r²SCAN+rVV10//rev-vdW-DF2 gives the F-transfer step from adsorbed PF₂ to the Pt(111) surface, PF₂* → PF* + F* (remark: not checked against measurements) a reaction energy relative to isolated adsorbed species, without coadsorbate interactions of 0.87 eV.
optB88-vdW//rev-vdW-DF2 predicts that the reaction SiH4* → SiH3* + H* on Si-terminated PtSi(011) (axes b < a < c) precovered with 3.8 CH2CHCH2 per nm² (1.58 nm² cell) (remark: not checked against measurements) has a reaction energy relative to isolated adsorbed species, without coadsorbate interactions of -0.71 eV.
r²SCAN+rVV10 gives the etch step (*Si)2(*SiH)SiF + HF(g) → (*Si)(*SiH)SiF2 + *SiH (HF breaking the Si-Si back bond; doped with P; P in place of a subsurface Si, two bonds from the site) on (2×1) Si(100) with one hydrogen atom chemisorbed on each atom of the surface dimers (cell area 1.18 nm²) (remark: not checked against measurements; a state is metallic, and so sensitive to the k-mesh; for very heavy doping, and the dopant's effect is uncertain by about 0.1 eV) an energy change on forming the product from the separated reactants of -0.70 eV.
r²SCAN+rVV10//rev-vdW-DF2 predicts that CH₂CNH* → CH₂CN* + H* on the Al-terminated NiAl(100) surface (remark: not checked against measurements) has a reaction energy relative to isolated adsorbed species, without coadsorbate interactions of -0.20 eV.
r²SCAN+rVV10 predicts that the reaction Si-O + HBr → Si-Br + H-O of one molecule with one Si-O bond in a-HfSiO₄ (one scissile bond (1.61 Å, chosen for a low TS), attacked Si center bound to 4 O, leaving-group O to 1 Si and 1 Hf at 109° to the scissile bond) (remark: this method missed its lab check on reaction energies; a learned potential made the glass; other bonds change too; the search is unsure in glasses with a metal; the attacked bond doesn't fully break) has a ΔE_r with respect to the isolated gas molecule and the empty glass host (exothermic if < 0) of 0.15 eV.
r²SCAN+rVV10//rev-vdW-DF2 gives the surface reaction ZrF₄* → ZrF₃* + F* on aluminum-terminated D023-ZrAl₃(110) (remark: this method puts whole depositions too far uphill) a reaction energy relative to isolated adsorbed species, without coadsorbate interactions of 0.76 eV.
r²SCAN+rVV10//rev-vdW-DF2 gives the reaction AlO* → Al* + O* on Al/Ru-terminated RuAl(110) (remark: this method puts whole depositions too far uphill; the slab's lower magnetic state isn't used) a reaction energy relative to isolated adsorbed species, without coadsorbate interactions of -0.25 eV.
HSE06-D3(BJ)//r²SCAN+rVV10 predicts that the reaction CH3* + H* → CH4(g) (recombinative desorption) at facing atoms of two dimer rows (Si-CH3 and Ge-H) on otherwise clean Si(001)-2×1 (2.36 nm² cell) (remark: not checked against measurements; a bare dimer is flat rather than buckled in some state) has a ΔE_rxn (to separated products) of 1.19 eV.
r²SCAN+rVV10//rev-vdW-DF2 gives the migration of the cyclo[CCHCHCHCH] ligand from Ir(cyclo[CCHCHCHCH])(cod)* onto the Ir(100) surface, leaving Ir(cod)* (cod: 1,5-cyclooctadiene) (remark: this method puts whole depositions too far uphill; an adsorbate's ring lies on the surface, and has nearly left its metal) a reaction energy relative to isolated adsorbed species, without coadsorbate interactions of 0.32 eV.
r²SCAN on r²SCAN+rVV10 geometries gives the reaction Si-CH3 + H2S → Si-SH + CH4 of one molecule with one Si-CH3 bond in hydrogenated a-SiC containing 42 atom % H (Si₄₀C₄₄H₆₀ supercell) (lowest value found among bonds of this type) (remark: the same calculation in r2SCAN+rVV10 missed its lab check on reaction energies; the glass is a bond-switching model) a net reaction energy (zero at infinitely separated molecule and glass, byproduct evolved as free gas, exothermic negative) of -0.92 eV.
rev-vdW-DF2 predicts that SiCl₂F(ads) → SiCl₂(ads) + F(ads) on Ti₅Si₃(0001) with mixed Si/Ti termination (remark: not checked against measurements; the program warned about an electronic state) has a reaction energy relative to isolated adsorbed species, without coadsorbate interactions of -1.20 eV.
RPBE//r²SCAN+rVV10 gives the etch step (*P)2(*PH)GaCl → the surface without it + GaCl(g) (GaCl leaving; once the site has reacted with 1 HCl) on bare GaP(110) (1.25 nm² cell) (remark: not checked against measurements; it's only for a move to another site) an energy of reaction to the adsorbed products, desorption energy not included of 1.37 eV.
r²SCAN+rVV10//rev-vdW-DF2 predicts that Al(CH₃)₂Cl₂* + Cu* → Al(CH₃)Cl₂* + Cu(CH₃)* on θ-CuAl₂(101) with mixed Al/Cu termination (remark: this method puts whole depositions too far uphill) has a reaction energy relative to isolated adsorbed species, without coadsorbate interactions of -0.32 eV.
r²SCAN+rVV10//rev-vdW-DF2 predicts that the reaction SiH2I2* → SiHI2* + H* on Si-terminated Mo3Si(110) precovered with 8.9 Si per nm² (1.35 nm² cell) (remark: not checked against measurements; an adsorbed state may be short-lived) has a reaction energy relative to isolated adsorbed species, without coadsorbate interactions of -0.99 eV.
r²SCAN+rVV10 predicts that the reaction B-O + H2S → B-SH + H-O of one molecule with one B-O bond in borophosphosilicate glass with three B and two P to 14 Si (modelled as Si28B6P4O75) (at one 1.37 Å bond picked for a low transition state, with the attacked B bonded to 3 O, and the leaving O to 1 B and 1 Si at an angle of 127° to the bond) (remark: this method missed its lab check on reaction energies; the glass is a bond-switching model) has a ΔE_r with respect to the isolated gas molecule and the empty glass host (exothermic if < 0) of 0.35 eV.
r²SCAN+rVV10//rev-vdW-DF2 gives CNH₂(ads) → CNH(ads) + H(ads) on CoSi₂(110) with mixed Co/Si termination (remark: not checked against measurements) a reaction energy relative to isolated adsorbed species, without coadsorbate interactions of 0.21 eV.
RPBE//rev-vdW-DF2 gives the reaction CH3C(CH2)CH2* → tmm* + H* on Al/Cu-terminated η2-CuAl(001) (axes b < c < a) (tmm: trimethylenemethane) (remark: not checked against measurements) a reaction energy relative to isolated adsorbed species, without coadsorbate interactions of -0.14 eV.
rev-vdW-DF2 predicts that the splitting of adsorbed SiClF into adsorbed SiCl and one fluorine adatom on the silicon-terminated (210) face of HfSi (axis lengths b < c < a) (remark: not checked against measurements) has a reaction energy relative to isolated adsorbed species, without coadsorbate interactions of -0.23 eV.
r²SCAN+rVV10//rev-vdW-DF2 predicts that the reaction SiBrI* → SiBr* + I* on Mo/Si-terminated tetragonal MoSi2(110) (remark: not checked against measurements) has a reaction energy relative to isolated adsorbed species, without coadsorbate interactions of -0.17 eV.
r²SCAN+rVV10 predicts that the reaction Sr-O + NH3 → Sr-NH2 + H-O of one molecule with one Sr-O bond in a-SrTiO₃ (low-product bond of 2.61 Å, the attacked Sr in 8-fold O coordination, the leaving O linked to 1 Ti and 3 Sr at 87°, 104° and 159° to the bond) (remark: this method missed its lab check on reaction energies; a learned potential made the glass; other bonds change too; the search is unsure in glasses with a metal; the attacked bond doesn't fully break) has a ΔE_r with respect to the isolated gas molecule and the empty glass host (exothermic if < 0) of 0.12 eV.
RPBE//r²SCAN+rVV10 gives the etch step (*Ge)GeBr3 → *GeBr + GeBr2(g) (GeBr2 leaving) on Ge(111) with a single hydrogen atom chemisorbed on each first-layer germanium atom (cell area 1.25 nm²) (remark: r2SCAN+rVV10 missed its lab check on desorption) a reaction energy for infinitely separated products of 0.04 eV.
HSE06-D3(BJ)//r²SCAN+rVV10 predicts that the ligand transfer F* + GaCl3 → Cl* + GaFCl2, which hands Cl to a top Al atom (originally bonded to 3 O and 3 F) on F-terminated α-Al₂O₃(0001) (15.3 F/nm²) (1.37 nm² supercell) (remark: not checked against measurements; a surface atom is also pulled from its site) has a reaction energy to the adsorbed products, referenced to the separated reactants, excluding desorption of 1.59 eV.
rev-vdW-DF2 gives the elementary step NH₃* + Br* → NH₂* + HBr* on W(110) (remark: not checked against measurements) a reaction energy relative to isolated adsorbed species, without coadsorbate interactions of 1.63 eV.
optB88-vdW//rev-vdW-DF2 gives N₂O* decomposition to N₂* + O* over Mo(110) in the presence of coadsorbed ethylcyclopentadienyl (EtCp) at 2.3 nm⁻² (supercell area of 1.75 nm²) (remark: not checked against measurements; an adsorbed state may be short-lived; it may split as it lands) a reaction energy relative to isolated adsorbed species, without coadsorbate interactions of -2.62 eV.
r²SCAN+rVV10//rev-vdW-DF2 predicts that the reaction Si₃H₈* → SiH₃SiH₂* + SiH₃* on the Ni/Si termination of NiSi(111) precovered by CH₂CHCH₂ at 1.7 per nm² (supercell area of 1.16 nm²) (remark: not checked against measurements) has a reaction energy relative to isolated adsorbed species, without coadsorbate interactions of -1.65 eV.
PBE0-D3(BJ) on r²SCAN+rVV10 geometries gives the reaction Ga-O + HCl → Ga-Cl + H-O of one molecule with one Ga-O bond in a-Ga₂O₃ (representative scissile bond of 2.01 Å, attacked Ga center 6-fold coordinated by O, departing O 3-fold by Ga, angled 107° and 131° from that bond) (remark: the same calculation in r2SCAN+rVV10 missed its lab check on reaction energies; a learned potential made the glass; other bonds change too; the search is unsure in glasses with a metal; the molecule falls apart with no barrier) a ΔE_r with respect to the isolated gas molecule and the empty glass host (exothermic if < 0) of 0.72 eV.
ωB97M-V//r²SCAN+rVV10 gives the reaction O-Ta(NMe2)4* + O → O-Ta(NMe2)3(NMeCH2)* + OH (hydrogen abstraction by a radical; following O-H* + Ta(NMe2)5 → O-Ta(NMe2)4* + HNMe2; the grafted Ta is bonded to one O of the surface) on α-cristobalite SiO2(101) with 4.9 single silanols per nm² (1.63 nm² cell) (remark: not checked against measurements; other bonds change too) a reaction energy ΔE, separated reactants → separated products of -0.75 eV.
optB88-vdW//rev-vdW-DF2 predicts that CH₃OH* → CH₃O* + H* on Ru(101̄5) with 2.2 trimethylenemethane units per nm² preadsorbed (1.35 nm² cell, tmm: trimethylenemethane) (remark: not checked against measurements; the layer rearranges into a lower form than its reference; the layer has a lower arrangement that the search missed; the search may have missed a lower arrangement of the layer) has a reaction energy relative to isolated adsorbed species, without coadsorbate interactions of -0.89 eV.
rev-vdW-DF2//r²SCAN+rVV10 predicts that the etch step (*Si)3CH + O(g) → (*Si)3C• + OH(g) (O• taking H) on 4H-SiC(000-1), with one H on each top C atom (0.98 nm² cell) (remark: not checked against measurements; on the hexagonally stacked one of this polytype's two terraces) has an overall reaction energy, separated reactants to separated products of -0.33 eV.
RPBE//rev-vdW-DF2 gives the fragmentation Ta(NH₂)(HI)I₄(a) → Ta(NH₂)I₄(a) + HI(a) on (101̄1)-oriented ε-TaN with nitrogen termination (remark: this method puts whole depositions too far uphill) a reaction energy relative to isolated adsorbed species, without coadsorbate interactions of -2.91 eV.
ωB97M-V//r²SCAN+rVV10 predicts that the reaction In(CH3)2* → InCH3* + CH3* (decomposition of an adsorbed fragment; the group's CH3 moves to a surface In atom that is three or more bonds from its site, and its In atom bonds to a surface In atom that is bonded to its site) at two bonded surface atoms (In-CH3 and As-In(CH3)2) on otherwise clean InAs(110) surface (1.57 nm² supercell) (remark: not checked against measurements) has a reaction energy of 0.59 eV and an energy of reaction to the product, lowest-energy site found of 0.32 eV.
r²SCAN+rVV10 predicts that the reaction Si-O + HCl → Si-Cl + H-O of one molecule with one Si-O bond in amorphous La2Si2O7 (lowest found in a search over such bonds) (remark: this method missed its lab check on reaction energies; a learned potential made the glass; the search is unsure in glasses with a metal; includes a lasting rearrangement of the glass) has a ΔE_r with respect to the isolated gas molecule and the empty glass host (exothermic if < 0) of -0.06 eV.